Simulation summary

According to PET-OMat-S (machine-learned potential), a (11-20)-oriented surface of InAl₂P₂As (P3m1) (6.0 Å thin film) has a surface energy per unit area of 0.66 J/m^2. At the GGA-PBE level, the (0001) surface of A-type Y2O3 (P-3m1) (5.9 Å film) shows a surface energy per unit area of 0.71 J/m^2. As measured, Y2O3 (cubic, Ia-3) has a mean surface energy of 1.66 J/m² (surface enthalpy). According to GGA-PBEsol, a (010)-oriented surface of polar orthorhombic ZrO₂ (10.1 Å thin film) has a surface energy per unit area of 1.78 J/m^2. Experiment gives ZrO2 (monoclinic, P21/c) a mean surface energy of 1.9 J/m² (surface enthalpy, derived from experimental data). At the GGA-PBEsol level, a (010)-oriented surface of InAl₃AsBi₃ (Cm) (4.4 Å thin film) shows a surface energy per unit area of 0.37 J/m^2. According to GGA-PBE, a (11-20)-oriented surface of ordered Cd₀.₇₅Hg₀.₂₅Se₀.₂₅Te₀.₇₅ (R3m) (4.5 Å thin film) (remark: doubtful: it includes the strain energy of another functional's geometry) has a surface energy per unit area of 0.20 J/m^2. At the MACE-MPA-0 (machine-learned potential) level, the (001) surface of bcc Fe (Im-3m) (14.2 Å film) shows a surface energy per unit area of 2.50 J/m^2. Experiment gives Fe (Im-3m) a mean surface energy of 2.1 J/m² (generally measured just below the melting point). According to GGA-PBE, a (100)-oriented surface of LiBGeO₄ (I-4) (11.3 Å thin film) (remark: doubtful: it includes the strain energy of another functional's geometry) has a surface energy per unit area of 1.46 J/m^2. At the GGA-PBE level, the (11-20) surface of InAl3P4 (P3m1) (7.9 Å film) shows a surface energy per unit area of 0.68 J/m^2. At the GGA-PBE level, a (11-20)-oriented surface of CuPt-ordered GaAs₀.₅Sb₀.₅ (R3m) (6.3 Å thin film) (remark: doubtful: it includes the strain energy of another functional's geometry) shows a surface energy per unit area of 0.49 J/m^2. At the GGA-PBEsol level, the (100) surface of LaAuAl3 (I4mm) (4.4 Å film) (remark: doubtful: it includes the strain energy of another functional's geometry) shows a surface energy per unit area of 1.37 J/m^2. According to SevenNet-l3i5 (machine-learned potential), the (11-20) surface of Zn2SSe (R3m) (5.8 Å film) has a surface energy per unit area of 0.41 J/m^2. At the SevenNet-l3i5 (machine-learned potential) level, the (0001) surface of beta-Si3N4 (P63/m) (4.4 Å film) shows a surface energy per unit area of 2.78 J/m^2. Measurements on Si3N4 (phase not stated) find a mean surface energy of 1.8 J/m² (clean powder surface).